Relaxed structures from a DFT study of Ag at the coincidence interface of Mo(110) with N-terminated TiN(111)

They can include metastable forms and reference structures, such as a clean host or a free molecule. Learned potentials proposed many of the starting structures, and made any amorphous part.

A periodic cell (AgMo82N52Ti39), relaxed in r2SCAN with the first 40 atoms held:
174
Lattice="7.2762 2.5725 0 -1.819 12.8626 0 -0.2757 -3.5504 21.373" pbc="T T T"
Ti 0.015 -1.74 17.378
Ti 2.944 -1.738 17.407
Ti 1.447 0.794 17.412
Ti 4.363 0.821 17.388
Ti 2.827 3.326 17.446
Ti 5.783 3.336 17.439
Ti 4.052 11.103 17.44
Ti -0.108 3.313 17.484
Ti 4.223 5.902 17.507
Ti -0.28 8.522 17.497
Ti 1.272 5.947 17.57
Ti 2.655 8.497 17.606
Ti 5.615 8.504 17.551
N -0.018 -0.075 18.58
N 2.939 -0.001 18.638
N 1.364 2.379 18.619
N 4.292 2.438 18.578
N 1.493 -2.5 18.743
N 5.896 0.07 18.739
N 2.763 4.922 18.721
N 5.657 4.893 18.734
N -0.099 4.889 18.769
N 4.308 7.502 18.804
N 2.532 10.395 18.79
N 5.403 10.395 18.83
N 1.118 7.726 18.938
Mo 1.327 3.854 20.045
Mo 0.167 -1.526 20.117
Mo 2.932 -1.48 20.129
Mo 4.039 3.883 20.07
Mo 5.771 6.43 20.092
Mo 2.882 6.502 20.074
Mo -0.609 1.146 20.228
Mo 2.06 1.147 20.243
Mo 4.737 1.131 20.185
Mo -0.511 8.806 20.2
Mo 3.935 11.397 20.162
Mo 0.17 6.25 20.304
Mo 4.79 8.903 20.287
Mo 2.164 9.014 20.381
Mo 1.472 3.44 1.007
Mo 4.184 3.445 1.03
Mo 6.908 3.44 1.047
Mo 6.002 6.034 0.964
Mo 0.534 6.056 0.999
Mo 3.254 6.056 0.968
Mo 2.374 8.617 1.014
Mo 5.083 8.639 1.014
Mo 2.344 0.89 1.075
Mo -0.374 8.591 1.098
Mo -1.285 11.183 1.121
Mo 1.448 11.166 1.129
Mo 4.181 11.161 1.109
Mo 3.271 13.772 1.146
Mo -0.356 4.749 3.247
Mo 2.359 4.752 3.244
Mo 0.511 2.179 3.271
Mo 3.241 2.172 3.296
Mo 5.966 2.179 3.294
Mo 5.069 4.749 3.262
Mo 1.472 7.317 3.285
Mo 4.203 7.321 3.254
Mo 0.554 9.876 3.316
Mo 3.279 9.873 3.293
Mo 6.024 9.878 3.287
Mo -0.39 12.464 3.299
Mo 2.339 12.463 3.326
Mo 5.085 12.451 3.325
Mo 2.334 0.883 5.508
Mo 1.447 3.467 5.475
Mo 4.168 3.472 5.474
Mo 6.89 3.458 5.497
Mo 0.56 6.027 5.489
Mo 3.283 6.034 5.493
Mo 6.003 6.037 5.49
Mo -0.377 8.595 5.54
Mo 2.376 8.591 5.505
Mo 5.109 8.601 5.497
Mo 4.149 11.13 5.472
Mo -1.28 11.18 5.467
Mo 1.432 11.158 5.525
Mo 3.261 13.72 5.532
Mo 1.303 -0.505 7.743
Mo 0.55 2.184 7.727
Mo 3.21 2.152 7.692
Mo 5.865 2.181 7.721
Mo -0.286 4.777 7.705
Mo 2.431 4.789 7.71
Mo 5.134 4.787 7.731
Mo 1.543 7.334 7.742
Mo 4.255 7.357 7.723
Ag 5.03 12.414 7.743
Mo -1.168 7.262 7.779
Mo 0.581 9.832 7.772
Mo 3.33 9.912 7.769
Mo 2.202 12.438 7.765
Mo 4.534 0.794 10.048
Mo 2.682 8.438 10.036
Mo 5.564 8.441 10.043
Mo 1.302 11.046 10.033
Mo 1.589 0.765 10.05
Mo -0.165 3.318 10.063
Mo 2.822 3.308 10.055
Mo 5.851 3.315 10.083
Mo 1.22 5.872 10.053
Mo 4.155 5.886 10.058
Mo -0.203 8.459 10.05
Mo 4.137 11.026 10.073
Mo -1.618 11.118 10.088
N 3.029 -0.058 11.295
N 0.074 -0.03 11.305
N 1.359 2.535 11.309
N 4.34 2.552 11.299
N -0.22 5.066 11.349
N 2.722 5.076 11.342
N 5.666 5.107 11.334
N 1.232 7.608 11.341
N -0.199 10.201 11.314
N 2.697 10.165 11.347
N 5.606 10.17 11.337
N 4.137 12.791 11.303
N 4.139 7.616 11.353
Ti 1.506 -0.924 12.514
Ti 2.888 1.685 12.537
Ti 5.84 1.664 12.519
Ti 2.639 11.931 12.534
Ti -0.063 1.671 12.558
Ti 1.311 4.233 12.589
Ti 4.256 4.245 12.573
Ti -0.206 6.77 12.618
Ti 2.721 6.783 12.616
Ti 5.652 6.79 12.611
Ti -1.71 9.341 12.552
Ti 1.217 9.347 12.6
Ti 4.148 9.347 12.597
N 0.06 -1.793 13.731
N 1.453 0.787 13.727
N 4.394 0.788 13.718
N 5.774 3.358 13.735
N -0.124 3.362 13.784
N 2.822 3.365 13.762
N 1.269 5.933 13.814
N 4.205 5.936 13.806
N -0.24 8.487 13.794
N 2.687 8.488 13.815
N 5.612 8.496 13.818
N 1.18 11.068 13.753
N 4.107 11.06 13.775
Ti 0.003 -0.073 14.979
Ti 2.946 -0.085 14.988
Ti 5.876 -0.089 15
Ti 1.377 2.486 14.987
Ti 4.332 2.499 14.985
Ti 2.759 5.052 15.03
Ti 5.707 5.053 15.004
Ti -0.284 10.201 15.023
Ti -0.175 5.051 15.071
Ti 1.236 7.628 15.101
Ti 4.164 7.631 15.096
Ti 2.655 10.194 15.056
Ti 5.59 10.203 15.069
N 1.481 -0.924 16.184
N 4.418 -0.925 16.214
N -0.067 1.634 16.21
N 2.878 1.64 16.181
N 5.82 1.647 16.175
N 4.266 4.205 16.239
N -1.742 9.358 16.249
N 1.318 4.206 16.284
N -0.211 6.771 16.341
N 2.721 6.772 16.342
N 5.66 6.771 16.307
N 1.202 9.348 16.302
N 4.125 9.343 16.337

A periodic cell (AgMo82N52Ti39), relaxed in r2SCAN with the first 40 atoms held:
174
Lattice="7.2762 2.5725 0 -1.819 12.8626 0 -0.2757 -3.5504 21.373" pbc="T T T"
Ti 0.015 -1.74 17.378
Ti 2.944 -1.738 17.407
Ti 1.447 0.794 17.412
Ti 4.363 0.821 17.388
Ti 2.827 3.326 17.446
Ti 5.783 3.336 17.439
Ti 4.052 11.103 17.44
Ti -0.108 3.313 17.484
Ti 4.223 5.902 17.507
Ti -0.28 8.522 17.497
Ti 1.272 5.947 17.57
Ti 2.655 8.497 17.606
Ti 5.615 8.504 17.551
N -0.018 -0.075 18.58
N 2.939 -0.001 18.638
N 1.364 2.379 18.619
N 4.292 2.438 18.578
N 1.493 -2.5 18.743
N 5.896 0.07 18.739
N 2.763 4.922 18.721
N 5.657 4.893 18.734
N -0.099 4.889 18.769
N 4.308 7.502 18.804
N 2.532 10.395 18.79
N 5.403 10.395 18.83
N 1.118 7.726 18.938
Mo 1.327 3.854 20.045
Mo 0.167 -1.526 20.117
Mo 2.932 -1.48 20.129
Mo 4.039 3.883 20.07
Mo 5.771 6.43 20.092
Mo 2.882 6.502 20.074
Mo -0.609 1.146 20.228
Mo 2.06 1.147 20.243
Mo 4.737 1.131 20.185
Mo -0.511 8.806 20.2
Mo 3.935 11.397 20.162
Mo 0.17 6.25 20.304
Mo 4.79 8.903 20.287
Mo 2.164 9.014 20.381
Mo 1.464 3.443 1.004
Mo 4.178 3.448 1.03
Mo 6.902 3.445 1.044
Mo 5.997 6.039 0.964
Mo 0.529 6.06 1
Mo 3.25 6.058 0.966
Mo 2.367 8.622 1.015
Mo 5.077 8.64 1.009
Mo 2.335 0.892 1.074
Mo -0.382 8.596 1.096
Mo -1.292 11.19 1.115
Mo 1.443 11.17 1.121
Mo 4.175 11.162 1.104
Mo 3.264 13.776 1.143
Mo -0.37 4.751 3.246
Mo 2.349 4.754 3.245
Mo 4.188 7.318 3.247
Mo 0.501 2.187 3.271
Mo 3.226 2.187 3.287
Mo 5.963 2.189 3.295
Mo 5.06 4.755 3.261
Mo 1.465 7.315 3.269
Mo 0.531 9.884 3.313
Mo 3.268 9.885 3.295
Mo 6.004 9.883 3.285
Mo -0.4 12.467 3.302
Mo 2.331 12.471 3.31
Mo 5.068 12.463 3.323
Mo 2.328 0.89 5.501
Mo 1.433 3.474 5.483
Mo 4.159 3.475 5.479
Mo 6.884 3.466 5.494
Mo 0.543 6.027 5.483
Mo 3.262 6.037 5.495
Mo 5.99 6.04 5.494
Mo -0.396 8.598 5.495
Mo 2.35 8.59 5.493
Mo 5.075 8.597 5.48
Mo -1.325 11.172 5.501
Mo 1.42 11.17 5.503
Mo 4.144 11.176 5.503
Mo 3.234 13.74 5.503
Mo 1.354 -0.437 7.728
Mo 0.54 2.197 7.728
Mo 3.226 2.17 7.698
Mo 5.919 2.15 7.707
Mo -0.329 4.795 7.714
Mo 2.403 4.797 7.722
Mo 5.119 4.784 7.732
Mo 1.481 7.334 7.719
Mo 4.198 7.338 7.721
Mo 5.953 9.838 7.652
Mo 0.52 9.918 7.677
Mo 2.279 12.432 7.738
Mo 3.248 9.866 7.764
Mo 4.994 12.429 7.765
Ag -0.214 8.443 9.719
Mo 4.566 0.758 10.036
Mo 1.322 11.069 10.011
Mo 1.592 0.764 10.063
Mo -0.148 3.313 10.063
Mo 2.844 3.304 10.063
Mo 5.873 3.306 10.067
Mo 1.27 5.861 10.081
Mo 4.192 5.887 10.066
Mo 2.684 8.42 10.073
Mo 5.539 8.428 10.054
Mo 4.161 11.018 10.053
Mo -1.597 11.075 10.055
N 3.047 -0.057 11.294
N 0.078 -0.031 11.299
N 1.372 2.541 11.317
N 4.37 2.535 11.292
N -0.21 5.065 11.34
N 5.691 5.095 11.341
N 2.682 10.166 11.337
N 4.16 12.771 11.297
N 2.757 5.062 11.353
N 4.157 7.599 11.374
N 5.547 10.142 11.426
N -0.2 10.281 11.406
N 1.291 7.57 11.457
Ti 1.52 -0.895 12.528
Ti 2.907 1.683 12.537
Ti 5.86 1.655 12.521
Ti -1.702 9.324 12.545
Ti 1.179 9.34 12.548
Ti 2.643 11.923 12.541
Ti -0.052 1.685 12.564
Ti 1.317 4.237 12.594
Ti 4.271 4.242 12.579
Ti -0.209 6.803 12.559
Ti 2.739 6.773 12.623
Ti 5.666 6.793 12.621
Ti 4.12 9.329 12.615
N 0.069 -1.793 13.734
N 1.463 0.808 13.743
N 4.405 0.783 13.721
N 5.787 3.354 13.737
N -0.112 3.368 13.793
N 2.832 3.366 13.762
N 1.275 5.928 13.818
N 4.233 5.923 13.827
N -0.24 8.482 13.805
N 2.673 8.472 13.836
N 5.613 8.496 13.821
N 1.183 11.066 13.761
N 4.106 11.05 13.78
Ti 0.01 -0.072 14.982
Ti 2.952 -0.082 14.99
Ti 5.879 -0.092 14.999
Ti 1.387 2.487 14.989
Ti 4.341 2.493 14.984
Ti 2.776 5.044 15.043
Ti 5.721 5.049 15.013
Ti -0.284 10.205 15.025
Ti -0.169 5.052 15.072
Ti 1.244 7.621 15.105
Ti 4.17 7.619 15.109
Ti 2.652 10.189 15.056
Ti 5.588 10.196 15.076
N 1.485 -0.924 16.185
N 4.419 -0.925 16.215
N -0.058 1.632 16.216
N 2.884 1.644 16.185
N 5.825 1.645 16.177
N 4.276 4.2 16.244
N -1.74 9.356 16.248
N 1.321 4.21 16.288
N -0.212 6.77 16.343
N 2.721 6.769 16.346
N 5.667 6.769 16.312
N 1.2 9.347 16.304
N 4.123 9.339 16.337

A slab (AgMo82N52Ti39), relaxed in r2SCAN with the first 40 atoms held:
174
Lattice="7.2762 2.5725 0 -1.819 12.8626 0 0 0 32.88" pbc="T T F"
Ti 1.447 0.794 12.41
Ti 2.827 3.326 12.444
Ti 5.783 3.336 12.438
Ti 1.125 11.125 12.406
Ti 4.052 11.103 12.439
Ti 2.544 13.684 12.387
Ti 5.472 13.695 12.376
Ti -0.108 3.313 12.483
Ti 4.223 5.902 12.506
Ti -0.28 8.522 12.495
Ti 5.615 8.504 12.55
Ti 1.272 5.947 12.568
Ti 2.655 8.497 12.605
N 1.364 2.379 13.618
N 4.292 2.438 13.577
N 1.12 12.862 13.637
N 5.439 15.36 13.578
N 2.763 4.922 13.72
N 5.657 4.893 13.733
N -0.326 10.363 13.742
N 4.077 12.933 13.737
N -0.099 4.889 13.768
N 4.308 7.502 13.803
N 2.532 10.395 13.789
N 5.403 10.395 13.829
N 1.118 7.726 13.937
Mo 1.327 3.854 15.044
Mo 4.039 3.883 15.068
Mo 5.771 6.43 15.09
Mo 2.882 6.502 15.072
Mo 1.113 11.383 15.127
Mo 5.624 13.909 15.115
Mo 2.06 1.147 15.241
Mo 6.667 3.719 15.226
Mo -0.511 8.806 15.199
Mo 3.935 11.397 15.161
Mo 2.918 13.994 15.183
Mo 0.17 6.25 15.302
Mo 4.79 8.903 15.285
Mo 2.164 9.014 15.379
N 1.363 2.516 6.519
N 4.303 2.508 6.507
N 5.698 5.094 6.538
N -0.302 10.194 6.533
N 1.09 12.778 6.503
N 4.032 12.771 6.515
N 5.425 15.36 6.5
N -0.176 5.085 6.577
N 2.76 5.092 6.558
N 1.231 7.635 6.587
N 4.165 7.645 6.587
N 2.636 10.193 6.555
N 5.572 10.198 6.574
Ti -0.104 1.63 7.283
Ti 2.834 1.625 7.273
Ti 1.299 4.21 7.331
Ti 4.235 4.208 7.304
Ti -0.384 11.911 7.28
Ti 2.557 11.912 7.297
Ti 5.499 11.915 7.321
Ti 3.953 14.485 7.274
Ti -0.235 6.782 7.384
Ti 2.702 6.784 7.379
Ti 5.639 6.787 7.36
Ti 1.163 9.346 7.35
Ti 4.104 9.35 7.372
N 1.432 0.797 8.807
N 2.82 3.378 8.849
N 5.766 3.375 8.823
N 1.159 11.055 8.845
N 2.554 13.647 8.806
N 5.497 13.635 8.82
N -0.118 3.372 8.877
N 1.287 5.933 8.917
N 4.218 5.938 8.901
N -0.246 8.485 8.899
N 2.691 8.492 8.92
N 5.625 8.498 8.921
N 4.093 11.053 8.873
Ti 1.372 2.464 9.946
Ti 5.439 15.339 9.95
Ti 4.321 2.475 9.951
Ti 5.705 5.049 9.968
Ti 2.761 5.055 10.002
Ti -0.303 10.202 9.984
Ti 2.642 10.196 10.017
Ti 5.59 10.205 10.049
Ti 1.106 12.769 9.954
Ti 4.034 12.773 9.965
Ti -0.167 5.067 10.06
Ti 1.248 7.635 10.095
Ti 4.176 7.643 10.088
N -0.066 1.634 11.196
N 2.874 1.64 11.173
N 4.272 4.204 11.227
N -0.345 11.934 11.176
N 2.589 11.936 11.207
N 5.526 11.935 11.243
N 3.993 14.505 11.169
N 1.329 4.204 11.272
N -0.211 6.778 11.333
N 2.729 6.773 11.337
N 5.67 6.769 11.3
N 1.194 9.359 11.294
N 4.12 9.353 11.329
Mo 2.982 2.505 17.339
Mo 5.729 2.487 17.341
Mo 0.26 2.509 17.375
Mo 2.099 5.072 17.389
Mo 4.809 5.088 17.384
Mo -0.624 12.755 17.376
Mo 2.093 12.762 17.409
Mo 4.812 12.762 17.418
Mo -0.646 5.047 17.468
Mo 1.177 7.624 17.494
Mo 3.911 7.616 17.483
Mo 0.249 10.21 17.451
Mo 2.995 10.229 17.516
Mo 5.718 10.216 17.494
Mo 2.084 1.205 19.627
Mo 1.202 3.768 19.637
Mo 3.925 3.768 19.626
Mo 6.644 3.772 19.622
Mo 2.976 14.068 19.648
Mo 0.274 6.336 19.682
Mo 3.01 6.336 19.658
Mo 5.742 6.333 19.656
Mo -0.665 8.916 19.672
Mo 2.07 8.918 19.688
Mo 4.809 8.914 19.694
Mo -1.581 11.497 19.662
Mo 1.145 11.497 19.666
Mo 3.882 11.502 19.685
Mo 0.264 2.477 21.866
Mo 2.985 2.479 21.881
Mo 5.709 2.474 21.897
Mo 2.094 5.041 21.877
Mo 4.815 5.049 21.859
Mo -0.639 5.054 21.878
Mo 1.179 7.631 21.888
Mo 3.909 7.627 21.888
Mo 0.259 10.216 21.89
Mo 2.994 10.212 21.886
Mo 5.724 10.215 21.901
Mo -0.656 12.782 21.873
Mo 2.078 12.808 21.89
Mo 4.812 12.79 21.893
Mo 2.104 1.187 24.124
Mo 1.185 3.786 24.1
Mo 3.932 3.762 24.127
Mo 6.635 3.799 24.053
Mo 0.28 6.346 24.12
Mo 3.011 6.343 24.12
Mo 5.746 6.352 24.142
Mo -0.675 8.918 24.12
Mo 2.079 8.915 24.145
Mo 4.814 8.915 24.138
Mo 1.157 11.485 24.055
Mo 3.858 11.495 24.099
Mo -1.592 11.542 24.171
Mo 2.994 14.047 24.167
Mo 0.337 2.467 26.244
Mo 3.046 2.609 26.184
Mo 2.112 5.069 26.235
Mo 4.88 5.079 26.205
Mo 1.181 7.617 26.243
Mo 3.893 7.636 26.248
Mo 5.732 10.133 26.204
Mo 2.919 10.19 26.184
Mo 0.219 10.27 26.178
Mo -0.622 5.068 26.263
Mo 7.226 2.565 26.395
Mo 0.578 12.761 26.407
Ag 4.404 12.757 26.512

A slab (AgMo82N52Ti39), relaxed in r2SCAN with the first 40 atoms held:
174
Lattice="7.2762 2.5725 0 -1.819 12.8626 0 0 0 32.88" pbc="T T F"
Ti 1.447 0.794 12.41
Ti 2.827 3.326 12.444
Ti 5.783 3.336 12.438
Ti 1.125 11.125 12.406
Ti 4.052 11.103 12.439
Ti 2.544 13.684 12.387
Ti 5.472 13.695 12.376
Ti -0.108 3.313 12.483
Ti 4.223 5.902 12.506
Ti -0.28 8.522 12.495
Ti 5.615 8.504 12.55
Ti 1.272 5.947 12.568
Ti 2.655 8.497 12.605
N 1.364 2.379 13.618
N 4.292 2.438 13.577
N 1.12 12.862 13.637
N 5.439 15.36 13.578
N 2.763 4.922 13.72
N 5.657 4.893 13.733
N -0.326 10.363 13.742
N 4.077 12.933 13.737
N -0.099 4.889 13.768
N 4.308 7.502 13.803
N 2.532 10.395 13.789
N 5.403 10.395 13.829
N 1.118 7.726 13.937
Mo 1.327 3.854 15.044
Mo 4.039 3.883 15.068
Mo 5.771 6.43 15.09
Mo 2.882 6.502 15.072
Mo 1.113 11.383 15.127
Mo 5.624 13.909 15.115
Mo 2.06 1.147 15.241
Mo 6.667 3.719 15.226
Mo -0.511 8.806 15.199
Mo 3.935 11.397 15.161
Mo 2.918 13.994 15.183
Mo 0.17 6.25 15.302
Mo 4.79 8.903 15.285
Mo 2.164 9.014 15.379
N 1.363 2.516 6.519
N 4.303 2.508 6.506
N 5.698 5.094 6.538
N -0.303 10.194 6.532
N 1.09 12.778 6.503
N 4.032 12.771 6.514
N 5.425 15.36 6.5
N -0.176 5.085 6.577
N 2.76 5.092 6.557
N 1.23 7.635 6.587
N 4.165 7.645 6.587
N 2.635 10.193 6.555
N 5.572 10.198 6.574
Ti -0.105 1.63 7.282
Ti 2.834 1.625 7.273
Ti 1.299 4.21 7.33
Ti 4.235 4.208 7.303
Ti -0.384 11.911 7.28
Ti 2.557 11.912 7.297
Ti 5.498 11.915 7.321
Ti 3.952 14.485 7.273
Ti -0.235 6.782 7.384
Ti 2.702 6.784 7.378
Ti 5.639 6.787 7.359
Ti 1.163 9.346 7.35
Ti 4.104 9.35 7.372
N 1.432 0.797 8.807
N 2.82 3.378 8.849
N 5.766 3.375 8.822
N 1.159 11.055 8.845
N 2.554 13.647 8.806
N 5.497 13.635 8.82
N -0.118 3.372 8.877
N 1.287 5.933 8.916
N 4.218 5.938 8.901
N -0.246 8.485 8.899
N 2.691 8.492 8.92
N 5.625 8.498 8.921
N 4.093 11.053 8.873
Ti 1.372 2.464 9.946
Ti 5.44 15.339 9.949
Ti 4.321 2.474 9.95
Ti 5.705 5.049 9.968
Ti 2.761 5.056 10.002
Ti -0.303 10.201 9.984
Ti 2.642 10.196 10.017
Ti 5.591 10.205 10.05
Ti 1.105 12.768 9.954
Ti 4.034 12.773 9.964
Ti -0.167 5.066 10.059
Ti 1.248 7.635 10.095
Ti 4.177 7.643 10.088
N -0.066 1.634 11.197
N 2.874 1.641 11.173
N 4.272 4.204 11.226
N -0.345 11.934 11.176
N 2.589 11.936 11.207
N 5.525 11.936 11.243
N 3.993 14.505 11.169
N 1.328 4.204 11.273
N -0.211 6.778 11.333
N 2.729 6.773 11.337
N 5.67 6.769 11.3
N 1.194 9.359 11.295
N 4.12 9.353 11.33
Mo 2.983 2.509 17.342
Mo 5.731 2.488 17.342
Mo 0.259 2.51 17.378
Mo 2.1 5.075 17.384
Mo 4.808 5.092 17.383
Mo -0.622 12.756 17.38
Mo 2.092 12.765 17.409
Mo 4.813 12.764 17.42
Mo -0.646 5.049 17.472
Mo 1.178 7.628 17.496
Mo 3.91 7.62 17.48
Mo 0.25 10.211 17.454
Mo 2.998 10.234 17.521
Mo 5.721 10.218 17.49
Mo 2.084 1.205 19.629
Mo 1.202 3.766 19.64
Mo 3.927 3.771 19.622
Mo 6.645 3.777 19.615
Mo 2.98 14.068 19.649
Mo 0.276 6.339 19.675
Mo 3.007 6.34 19.662
Mo 5.739 6.336 19.651
Mo -0.663 8.927 19.678
Mo 2.073 8.928 19.694
Mo 4.813 8.922 19.7
Mo -1.577 11.505 19.664
Mo 1.148 11.506 19.674
Mo 3.881 11.505 19.668
Mo 0.266 2.481 21.867
Mo 2.992 2.49 21.878
Mo 5.715 2.487 21.898
Mo 4.825 5.05 21.871
Mo -0.634 5.056 21.871
Mo 2.094 5.053 21.868
Mo 1.18 7.637 21.884
Mo 3.907 7.63 21.873
Mo 0.27 10.233 21.908
Mo 2.991 10.229 21.905
Mo 5.72 10.218 21.888
Mo -0.652 12.796 21.89
Mo 2.08 12.792 21.896
Mo 4.811 12.794 21.901
Mo 2.112 1.216 24.1
Mo 1.156 3.77 24.114
Mo 3.883 3.777 24.112
Mo 6.63 3.757 24.138
Mo 0.272 6.338 24.117
Mo 2.992 6.343 24.111
Mo 5.706 6.353 24.104
Mo -0.62 8.913 24.123
Mo 2.106 8.923 24.121
Mo 4.827 8.921 24.109
Mo -1.546 11.49 24.133
Mo 2.986 14.068 24.145
Mo 1.159 11.516 24.164
Mo 3.887 11.531 24.154
Mo 2.986 2.545 26.192
Mo 0.215 2.593 26.222
Mo 5.671 2.551 26.175
Mo 2.119 5.036 26.24
Mo 4.833 5.1 26.244
Mo 0.276 10.052 26.192
Mo 3.03 10.135 26.219
Mo 5.688 10.174 26.232
Mo 4.907 12.806 26.189
Mo -0.646 5.077 26.262
Mo 1.152 7.588 26.253
Mo 3.884 7.639 26.252
Ag -0.486 12.791 26.507

A slab (AgMo82N52Ti39), relaxed in r2SCAN with the first 40 atoms held:
174
Lattice="7.2762 2.5725 0 -1.819 12.8626 0 0 0 32.88" pbc="T T F"
Ti 1.447 0.794 12.41
Ti 2.827 3.326 12.444
Ti 5.783 3.336 12.438
Ti 1.125 11.125 12.406
Ti 4.052 11.103 12.439
Ti 2.544 13.684 12.387
Ti 5.472 13.695 12.376
Ti -0.108 3.313 12.483
Ti 4.223 5.902 12.506
Ti -0.28 8.522 12.495
Ti 5.615 8.504 12.55
Ti 1.272 5.947 12.568
Ti 2.655 8.497 12.605
N 1.364 2.379 13.618
N 4.292 2.438 13.577
N 1.12 12.862 13.637
N 5.439 15.36 13.578
N 2.763 4.922 13.72
N 5.657 4.893 13.733
N -0.326 10.363 13.742
N 4.077 12.933 13.737
N -0.099 4.889 13.768
N 4.308 7.502 13.803
N 2.532 10.395 13.789
N 5.403 10.395 13.829
N 1.118 7.726 13.937
Mo 1.327 3.854 15.044
Mo 4.039 3.883 15.068
Mo 5.771 6.43 15.09
Mo 2.882 6.502 15.072
Mo 1.113 11.383 15.127
Mo 5.624 13.909 15.115
Mo 2.06 1.147 15.241
Mo 6.667 3.719 15.226
Mo -0.511 8.806 15.199
Mo 3.935 11.397 15.161
Mo 2.918 13.994 15.183
Mo 0.17 6.25 15.302
Mo 4.79 8.903 15.285
Mo 2.164 9.014 15.379
N 1.363 2.516 6.519
N 4.303 2.508 6.506
N 5.699 5.094 6.538
N -0.302 10.194 6.533
N 1.09 12.778 6.503
N 4.032 12.771 6.515
N 5.425 15.36 6.5
N -0.176 5.085 6.577
N 2.76 5.092 6.558
N 1.23 7.635 6.587
N 4.165 7.645 6.587
N 2.636 10.193 6.555
N 5.572 10.198 6.574
Ti -0.105 1.63 7.283
Ti 2.834 1.625 7.273
Ti 1.299 4.21 7.33
Ti 4.235 4.208 7.303
Ti -0.384 11.911 7.28
Ti 2.557 11.912 7.297
Ti 5.498 11.915 7.321
Ti 3.952 14.485 7.273
Ti -0.235 6.781 7.385
Ti 2.702 6.784 7.378
Ti 5.639 6.787 7.36
Ti 1.163 9.346 7.35
Ti 4.104 9.349 7.372
N 1.432 0.797 8.807
N 2.819 3.378 8.849
N 5.766 3.375 8.822
N 1.159 11.055 8.845
N 2.554 13.647 8.806
N 5.497 13.635 8.82
N -0.118 3.372 8.877
N 1.287 5.933 8.917
N 4.218 5.938 8.901
N -0.246 8.485 8.899
N 2.691 8.491 8.92
N 5.625 8.498 8.921
N 4.093 11.053 8.874
Ti 1.372 2.463 9.946
Ti 5.44 15.338 9.95
Ti 4.322 2.474 9.951
Ti 5.705 5.048 9.968
Ti 2.76 5.055 10.001
Ti -0.303 10.201 9.984
Ti 2.643 10.196 10.017
Ti 5.591 10.205 10.05
Ti 1.105 12.768 9.954
Ti 4.034 12.773 9.964
Ti -0.167 5.066 10.06
Ti 1.249 7.634 10.095
Ti 4.177 7.643 10.089
N -0.066 1.634 11.197
N 2.874 1.64 11.173
N 4.272 4.204 11.226
N -0.345 11.935 11.176
N 2.589 11.936 11.207
N 5.526 11.935 11.243
N 3.993 14.505 11.169
N 1.329 4.203 11.272
N -0.211 6.778 11.333
N 2.729 6.773 11.337
N 5.67 6.769 11.3
N 1.194 9.359 11.295
N 4.12 9.353 11.33
Mo 2.981 2.505 17.339
Mo 5.727 2.486 17.338
Mo 0.258 2.51 17.377
Mo 2.099 5.071 17.386
Mo 4.805 5.092 17.383
Mo -0.625 12.752 17.376
Mo 2.092 12.76 17.408
Mo 4.813 12.76 17.418
Mo -0.649 5.048 17.47
Mo 1.171 7.622 17.493
Mo 3.905 7.617 17.484
Mo 0.252 10.205 17.454
Mo 2.995 10.227 17.52
Mo 5.714 10.216 17.492
Mo 2.082 1.199 19.625
Mo 1.196 3.765 19.634
Mo 3.919 3.767 19.623
Mo 6.639 3.772 19.619
Mo -1.583 11.499 19.65
Mo 2.975 14.061 19.647
Mo 0.269 6.331 19.676
Mo 2.997 6.34 19.664
Mo 5.733 6.332 19.653
Mo -0.663 8.913 19.683
Mo 2.073 8.92 19.702
Mo 4.81 8.909 19.694
Mo 1.141 11.493 19.667
Mo 3.876 11.497 19.686
Mo 0.256 2.475 21.848
Mo 2.977 2.479 21.869
Mo 5.699 2.47 21.883
Mo 2.087 5.041 21.881
Mo 4.806 5.048 21.855
Mo -0.644 5.055 21.885
Mo 1.174 7.626 21.902
Mo 3.905 7.622 21.893
Mo 0.259 10.217 21.9
Mo 2.987 10.201 21.89
Mo 5.722 10.205 21.898
Mo -0.653 12.775 21.875
Mo 2.071 12.793 21.892
Mo 4.803 12.784 21.885
Mo 6.619 3.792 24.042
Mo 2.09 1.191 24.095
Mo 1.179 3.77 24.09
Mo 3.919 3.751 24.127
Mo 0.271 6.342 24.136
Mo 2.996 6.336 24.132
Mo 5.742 6.332 24.121
Mo -0.677 8.91 24.124
Mo 2.054 8.894 24.141
Mo 4.787 8.904 24.145
Mo -1.592 11.521 24.125
Mo 1.167 11.453 24.12
Mo 3.878 11.493 24.091
Mo 2.968 14.064 24.139
Mo 0.293 2.435 26.218
Mo 3.003 2.567 26.19
Mo 2.095 5.036 26.231
Mo 4.825 5.045 26.223
Mo 3.971 7.547 26.247
Mo 1.167 7.646 26.243
Mo 5.733 10.167 26.213
Mo 4.699 12.623 26.199
Mo -0.631 5.033 26.252
Mo -0.053 10.246 26.258
Mo 7.02 2.488 26.383
Mo 0.42 12.749 26.386
Ag 2.787 10.341 26.52
